Computed values

Compound & Case & Functional & Remark & Result \\
\hline
surface reaction AlH(CH$_{3}$)$_{2}$F* + TiF$_{3}$* → Al(CH$_{3}$)$_{2}$F* + TiHF$_{3}$* on the Al-terminated γ-TiAl(110) surface & - & harmonic transition-state theory on RPBE//rev-vdW-DF2 & - & log10 of the backward rate constant in s⁻¹ (300 °C, per site at unit coverages) 7.7 \\
dissociation step CCHCHCHC(ad) → CHCHCHC(ad) + C(ad) on a C54-TiSi$_{2}$(131) slab terminated by Si and Ti atoms (lattice constants a < b < c) & - & harmonic transition-state theory on optB88-vdW//rev-vdW-DF2 & the same calculation in rev-vdW-DF2 missed its lab check on barriers; the surface itself rearranges & log10 of the backward rate constant in s⁻¹ (300 °C, per site at unit coverages) 0.1 \\
splitting of chemisorbed Mo(OH)Cl$_{4}$ into adsorbed MoOCl$_{4}$ and a hydrogen adatom on Si-terminated MoSi$_{2}$(112) with the tetragonal structure & - & harmonic transition-state theory on RPBE//rev-vdW-DF2 & the surface itself rearranges & log10 of the backward rate constant in s⁻¹ (300 °C, per site at unit coverages) 2.0 \\
surface step WF$_{6}$* + B* → WF$_{5}$* + BF* on the (110) face of tungsten & - & harmonic transition-state theory on RPBE//rev-vdW-DF2 & DFT didn't follow the whole path & log10 of the backward rate constant in s⁻¹ (300 °C, per site at unit coverages) -12.0 \\
the reaction H2O* → OH* + H* on Al/Ni-terminated NiAl(110) precovered with 10.7 O per nm² & 0.94 nm² cell & harmonic transition-state theory on RPBE//rev-vdW-DF2 & the surface itself rearranges; an adsorbed state may be short-lived; the barrier may be too high, as the path starts above the reactants' lowest state & log10 of the backward rate constant in s⁻¹ (300 °C, per site at unit coverages) 1.9 \\
cleavage of hydrogen from surface-bound CH$_{3}$CH$_{2}$CH$_{3}$, with CH$_{3}$CH$_{2}$CH$_{2}$ and H both staying adsorbed, on NbSi$_{2}$(10-12) terminated by silicon & - & harmonic transition-state theory on RPBE//rev-vdW-DF2 & - & log10 of the backward rate constant in s⁻¹ (300 °C, per site at unit coverages) 0.0; log10 of the reaction probability per collision from the gas (300 °C) -17.0 \\
the reaction NH* + O* → OH* + N* on Si-terminated CoSi2(111) & - & harmonic transition-state theory on RPBE//rev-vdW-DF2 & the surface itself rearranges & log10 of the backward rate constant in s⁻¹ (300 °C, per site at unit coverages) 12.3 \\
SiBr$_{4}$(a) → SiBr$_{3}$(a) + Br(a) on the Mo(321) facet & - & harmonic transition-state theory on RPBE//rev-vdW-DF2 & it probably has a faster way to split; no saddle, as the path falls straight to the products; a reactant or product has no intact minimum & log10 of the backward rate constant in s⁻¹ (300 °C, per site at unit coverages) 1.8 \\
reaction HCl* + O* → OH* + Cl* on Sc/Si-terminated ScSi(010) (axes c < a < b) & - & harmonic transition-state theory on RPBE//rev-vdW-DF2 & the program warned about an electronic state; only an estimate, as no saddle converged; a reactant or product has no intact minimum & log10 of the backward rate constant in s⁻¹ (300 °C, per site at unit coverages) -7.2 \\
the reaction RuO2* → RuO* + O* on Ru/Si-terminated CsCl-type RuSi(110) & - & harmonic transition-state theory on RPBE//rev-vdW-DF2 & the barrier may be too low, as DFT didn't follow the whole path; the barrier may be far too high, as the path may not begin at the reactant's lowest pose & log10 of the backward rate constant in s⁻¹ (300 °C, per site at unit coverages) 4.1; log10 of the reaction probability per collision from the gas (300 °C) 0.0 \\
dissociation of adsorbed AlH$_{2}$ into adsorbed AlH and H on the Al/Ir-terminated IrAl(110) surface & - & harmonic transition-state theory on optB88-vdW//rev-vdW-DF2 & the same calculation in rev-vdW-DF2 missed its lab check on barriers & log10 of the backward rate constant in s⁻¹ (300 °C, per site at unit coverages) 10.9 \\
reaction Co(CH3CH(CH3)NCHCHNC(CH3)CH3)(iPr-dad)* → Co(iPr-dad)* + CH3CH(CH3)NCHCHNC(CH3)CH3* on Al/Co-terminated CoAl(110) & iPr-dad: 1,4-diisopropyl-1,4-diazabutadiene & harmonic transition-state theory on RPBE//rev-vdW-DF2 & the barrier may be far too high, as the path may not begin at the reactant's lowest pose & log10 of the backward rate constant in s⁻¹ (300 °C, per site at unit coverages) -1.9 \\
loss of a C atom from CCN* to the Al/Sc-terminated Al$_{3}$Sc(111) surface, leaving CN* + C* & - & harmonic transition-state theory on r²SCAN+rVV10//rev-vdW-DF2 & the same calculation in rev-vdW-DF2 missed its lab check on barriers; an adsorbed atom has sunk below the surface; the surface itself rearranges & log10 of the backward rate constant in s⁻¹ (300 °C, per site at unit coverages) -1.2 \\
WOCl$_{4}$* + SiI$_{3}$* → WOCl$_{3}$* + SiClI$_{3}$* on tetragonal WSi$_{2}$(112) (Si termination) & - & harmonic transition-state theory on rev-vdW-DF2 & this method missed its lab check on barriers; the surface itself rearranges; an adsorbate has partly split; close to its periodic image, so may depend on the cell's size; the barrier may be far too high, as the path may not begin at the reactant's lowest pose; only an estimate, as no saddle converged; further bonds break past the saddle & log10 of the backward rate constant in s⁻¹ (300 °C, per site at unit coverages) 3.7 \\
the reaction SiF3I* → SiF2I* + F* on Ni-terminated δ-Ni2Si(100) (axes b < a < c) & - & harmonic transition-state theory on r²SCAN+rVV10//rev-vdW-DF2 & the same calculation in rev-vdW-DF2 missed its lab check on barriers; a bond is so stretched that an adsorbate may be little more than its pieces; DFT didn't follow the whole path & log10 of the backward rate constant in s⁻¹ (300 °C, per site at unit coverages) -1.5 \\
cleavage of fluorine from surface-bound SiCl$_{2}$F, with SiCl$_{2}$ and F both staying adsorbed, on TaSi$_{2}$(10-12) terminated by silicon & - & harmonic transition-state theory on RPBE//rev-vdW-DF2 & the saddle has no imaginary mode on a rigid slab; a lower minimum than the products' lies just after the saddle & log10 of the backward rate constant in s⁻¹ (300 °C, per site at unit coverages) 11.5 \\
the reaction CH2ICO* + O* → CHICO* + OH* on Ru(0001) & - & harmonic transition-state theory on optB88-vdW//rev-vdW-DF2 & the same calculation in rev-vdW-DF2 missed its lab check on barriers; the barrier may be too low, as DFT didn't follow the whole path; a reactant or product has no intact minimum & log10 of the backward rate constant in s⁻¹ (300 °C, per site at unit coverages) -0.9 \\
reaction HF* → F* + H* on N-terminated ε-TaN(10-11) & - & harmonic transition-state theory on rev-vdW-DF2 & this method missed its lab check on barriers; no saddle, as the path falls straight to the products; a reactant or product has no intact minimum & log10 of the backward rate constant in s⁻¹ (300 °C, per site at unit coverages) -9.6 \\
AlHI(a) → AlI(a) + H(a) on the Cu(111) facet & - & harmonic transition-state theory on r²SCAN+rVV10//rev-vdW-DF2 & the same calculation in rev-vdW-DF2 missed its lab check on barriers & log10 of the backward rate constant in s⁻¹ (300 °C, per site at unit coverages) 10.6 \\
Al(CH$_{3}$)$_{2}$* + RhF$_{6}$* -> Al(CH$_{3}$)$_{2}$F* + RhF$_{5}$* on Al/Rh-terminated RhAl (110) & - & harmonic transition-state theory on RPBE//rev-vdW-DF2 & only an estimate, as no saddle converged & log10 of the backward rate constant in s⁻¹ (300 °C, per site at unit coverages) -21.9 \\
the reaction Al(N(CH3)2)(acac)* → Al(acac)* + N(CH3)2* on Al-terminated θ-CuAl2(001) & acac: acetylacetonate & harmonic transition-state theory on optB88-vdW//rev-vdW-DF2 & the same calculation in rev-vdW-DF2 missed its lab check on barriers; the surface itself rearranges & log10 of the backward rate constant in s⁻¹ (300 °C, per site at unit coverages) 8.1 \\
*IrCl3 + *Si → *IrCl2 + *SiCl on Ir(111) & - & harmonic transition-state theory on RPBE//rev-vdW-DF2 & a bond is so stretched that an adsorbate may be little more than its pieces; the barrier may be too low, as DFT didn't follow the whole path & log10 of the backward rate constant in s⁻¹ (300 °C, per site at unit coverages) 0.7 \\
the reaction Mo(NH2)(HF)F4* → Mo(NH2)F4* + HF* on Mo/N-terminated β-Mo2N(001) & - & harmonic transition-state theory on r²SCAN+rVV10//rev-vdW-DF2 & the same calculation in rev-vdW-DF2 missed its lab check on barriers; may include the slab's own magnetism; the program warned about an electronic state; no saddle, as the path falls straight to the products; a reactant or product has no intact minimum; further bonds break past the saddle & log10 of the backward rate constant in s⁻¹ (300 °C, per site at unit coverages) -8.7 \\
CH$_{2}$NH* → CH$_{2}$* + NH* on Si-terminated PtSi(011) (lattice parameters b < a < c) & - & harmonic transition-state theory on RPBE//rev-vdW-DF2 & the surface itself rearranges & log10 of the backward rate constant in s⁻¹ (300 °C, per site at unit coverages) 7.3 \\